DFT results

## Cr₂CCl₂ (space group #164)
HSE06+D3 results
magnetic moment: 0.00 μB per atom

## ScHf2V2F15 (space group R3c)
r²SCAN+U results
remark: the magnetic order is undecided
magnetic moment: 0.00 μB per atom

## Hf₃InN (space group #221)
DFT-PBE results
magnetic moment: 0.00 μB per atom

## MnP-type tungsten monophosphide
DFT-PBE results
magnetic moment: 0.00 μB per atom

## K₇AsTe₂ (space group #194)
DFT-PBE results
magnetic moment: 0.00 μB per atom

## Ca₃La₄Rh₃ (space group #220)
DFT-r2SCAN results
magnetic moment: 0.00 μB per atom

## ordered LuI₁.₅Cl₁.₅ (space group #146)
r²SCAN+rVV10 results
magnetic moment: 0.00 μB per atom

## NbCrH₇ (space group #15)
DFT-r2SCAN results
magnetic moment: 0.00 μB per atom

## ZnFe₂CrO₆ (space group #146)
r²SCAN+U results
magnetic moment: 0.20 μB per atom

## NbMnAs (space group #189)
DFT-r2SCAN results
remark: the magnetic order is undecided
magnetic moment: 0.31 μB per atom

## NaLuHgF₆ (space group #147)
PBE0 results
magnetic moment: 0.00 μB per atom

## Na4SnO4 (space group P-421c)
DFT-r2SCAN results
magnetic moment: 0.00 μB per atom